First-principles data

reaction Ti(CH3)2Cp2* → Ti(CH3)2(Cp)* + (Cp)* on Si-terminated C54-TiSi2(111) precovered with 13.2 H per nm², supercell area of 1.82 nm²
functional: harmonic transition-state theory on optB88-vdW//rev-vdW-DF2
remark: the same calculation in rev-vdW-DF2 missed its lab check on clean surfaces' barriers; the layer has a lower arrangement that the search missed; the surface itself rearranges; counts from the reactant's rearranged layer; the top may be too high, as its layer is in a higher form than the reactant's; the search may have missed a lower arrangement of the layer; may include a further rebuilding of the surface; a lower path may have been missed; may be too fast, as any rise to the separated fragments isn't counted
log10 of the reaction probability per collision from the gas (300 °C, if the layer doesn't block it): -14.1

decomposition of RhCl(CO)2* to RhCl(CO)* + CO* on Cl-covered Al/Rh-terminated RhAl(110) at 5.9 Cl/nm², supercell area of 1.01 nm²
functional: harmonic transition-state theory on optB88-vdW//rev-vdW-DF2
remark: the same calculation in rev-vdW-DF2 missed its lab check on clean surfaces' barriers; may be too fast, as any rise to the separated fragments isn't counted
log10 of the reaction probability per collision from the gas (300 °C, if the layer doesn't block it): 0.0

bond-breaking step (CH3)2NNH2* → CH3N(CH2)NH2* + H* on fluorine-precovered molybdenum (110), 10.7 F nm⁻², supercell area of 1.12 nm²
functional: harmonic transition-state theory on RPBE//rev-vdW-DF2
remark: the layer has a lower arrangement that the search missed; the barrier may be too high, as the path starts above the reactants' lowest state; the layer rearranges into a higher form than its reference, and a lower one may exist; any barrier to entering the layer is left out; may be too fast, as any rise to the separated fragments isn't counted
log10 of the reaction probability per collision from the gas (300 °C, if the layer doesn't block it): -6.6

CH3OH* → CH2OH* + H* on EtCp-precovered Ir(111) (1.9 EtCp/nm²), supercell area of 1.61 nm²
functional: harmonic transition-state theory on r²SCAN+rVV10//rev-vdW-DF2
remark: the same calculation in rev-vdW-DF2 missed its lab check on clean surfaces' barriers; any barrier to entering the layer is left out
log10 of the reaction probability per collision from the gas (300 °C, if the layer doesn't block it): -3.0

SiHCl3* dissociation to SiHCl2* + Cl* over Cl-precovered (8.1 nm⁻²), Si-terminated tetragonal MoSi2(112), supercell area of 1.24 nm²
functional: harmonic transition-state theory on r²SCAN+rVV10//rev-vdW-DF2
remark: the same calculation in rev-vdW-DF2 missed its lab check on clean surfaces' barriers; the layer has a lower arrangement that the search missed; the surface itself rearranges; the layer rearranges into a higher form than its reference, and a lower one may exist; may include a further rebuilding of the surface
log10 of the reaction probability per collision from the gas (300 °C, if the layer doesn't block it): -27.3

splitting of surface-bound H2O into surface-bound OH and H on the ruthenium (10-15) surface already carrying 1.8 cyclopentadienyl ligands per square nanometer, supercell area of 1.69 nm²
functional: harmonic transition-state theory on optB88-vdW//rev-vdW-DF2
remark: the same calculation in rev-vdW-DF2 missed its lab check on clean surfaces' barriers; any barrier to entering the layer is left out
log10 of the reaction probability per collision from the gas (300 °C, if the layer doesn't block it): -1.4

reaction WO2Cl2* → WOCl2* + O* on Si-terminated tetragonal WSi2(112) precovered with 4.8 CH3 per nm², supercell area of 1.24 nm²
functional: harmonic transition-state theory on RPBE//rev-vdW-DF2
remark: the saddle has no imaginary mode on a rigid slab; the surface itself rearranges; the layer rearranges into a higher form than its reference, and a lower one may exist; may be too fast, as any rise to the separated fragments isn't counted
log10 of the reaction probability per collision from the gas (300 °C, if the layer doesn't block it): -19.0

the reaction NbBr5* → NbBr4* + Br* on Si-terminated NbSi2(10-12) precovered with 6.5 CH3 per nm², 1.53 nm² cell
functional: harmonic transition-state theory on RPBE//rev-vdW-DF2
remark: the barrier may be far too high, as the path may not begin at the reactant's lowest pose; the surface itself rearranges; the layer rearranges into a higher form than its reference, and a lower one may exist; may include a further rebuilding of the surface; any barrier to entering the layer is left out; only an estimate, as no saddle converged; may be too fast, as any rise to the separated fragments isn't counted
log10 of the reaction probability per collision from the gas (300 °C, if the layer doesn't block it): -34.0

reaction Rh(MeCp)(chd)* → Rh(cyclo[CH2CHCHCHCHCH])(MeCp)* + H* on Rh(111) precovered with 10.2 H per nm², 1.57 nm² cell, chd: 1,3-cyclohexadiene
functional: harmonic transition-state theory on r²SCAN+rVV10//rev-vdW-DF2
remark: the same calculation in rev-vdW-DF2 missed its lab check on clean surfaces' barriers; any barrier to entering the layer is left out; the slab's lower magnetic state isn't used; may be too fast, as any rise to the separated fragments isn't counted
log10 of the reaction probability per collision from the gas (300 °C, if the layer doesn't block it): 0.0

reaction Si2H6* → SiH3SiH2* + H* on Si-terminated IrSi(011) (axes b < a < c) precovered with 5.1 F per nm², supercell area of 1.57 nm²
functional: harmonic transition-state theory on rev-vdW-DF2
remark: this method missed its lab check on clean surfaces' barriers; any barrier to entering the layer is left out
log10 of the reaction probability per collision from the gas (300 °C, if the layer doesn't block it): 0.0

reaction Si3H8* → SiH3SiH2SiH2* + H* on Ru/Si-terminated CsCl-type RuSi(110) precovered with 12.3 F per nm², supercell area of 0.97 nm²
functional: harmonic transition-state theory on RPBE//rev-vdW-DF2
remark: the layer has a lower arrangement that the search missed; the surface itself rearranges; counts from the reactant's rearranged layer; may include a further rebuilding of the surface
log10 of the reaction probability per collision from the gas (300 °C, if the layer doesn't block it): -18.2

reaction Al(EtCp)(CH3)2* → Al(EtCp)(CH3)* + CH3* on Al-terminated NiAl(100)
functional: harmonic transition-state theory on RPBE//rev-vdW-DF2
log10 of the reaction probability per collision from the gas (300 °C): -2.5

reaction Cu(P(CH3)3)(acac)* → Cu(acac)* + P(CH3)3* on Al-terminated θ-CuAl2(001) precovered with 1.6 acac per nm², 1.83 nm² cell, acac: acetylacetonate
functional: harmonic transition-state theory on r²SCAN+rVV10//rev-vdW-DF2
remark: the same calculation in rev-vdW-DF2 missed its lab check on clean surfaces' barriers; the saddle has no imaginary mode on a rigid slab; the surface itself rearranges; any barrier to entering the layer is left out; may be too fast, as any rise to the separated fragments isn't counted
log10 of the reaction probability per collision from the gas (300 °C, if the layer doesn't block it): 0.0

reaction SiH3N(CH3)2* → N(CH3)2* + SiH3* on Ni/Si-terminated NiSi(111) precovered with 1.3 iPr-amd per nm², 1.54 nm² cell, iPr-amd: N,N'-diisopropylacetamidinate
functional: harmonic transition-state theory on optB88-vdW//rev-vdW-DF2
remark: the same calculation in rev-vdW-DF2 missed its lab check on clean surfaces' barriers; only an estimate, as no saddle converged; may be too fast, as any rise to the separated fragments isn't counted
log10 of the reaction probability per collision from the gas (300 °C, if the layer doesn't block it): -2.1

the reaction RuH2(PF3)4* → RuH2(PF3)3* + PF3* on Al-terminated RuAl(100) precovered with 4.3 C2H5 per nm², 1.61 nm² cell
functional: harmonic transition-state theory on r²SCAN+rVV10//rev-vdW-DF2
remark: the same calculation in rev-vdW-DF2 missed its lab check on clean surfaces' barriers; the barrier may be too high, as the path starts above the reactants' lowest state; may be too fast, as any rise to the separated fragments isn't counted
log10 of the reaction probability per collision from the gas (300 °C, if the layer doesn't block it): -13.4

elementary step TaF5* → TaF4* + F* on Al3Ta(110) (Al termination) with CH3 pre-adsorbed at 7.2 per nm², supercell area of 1.4 nm²
functional: harmonic transition-state theory on optB88-vdW//rev-vdW-DF2
remark: the same calculation in rev-vdW-DF2 missed its lab check on clean surfaces' barriers; the layer has a lower arrangement that the search missed; the saddle has no imaginary mode on a rigid slab; the layer rearranges into a lower form than its reference; any barrier to entering the layer is left out; may be too fast, as any rise to the separated fragments isn't counted
log10 of the reaction probability per collision from the gas (300 °C, if the layer doesn't block it): -4.3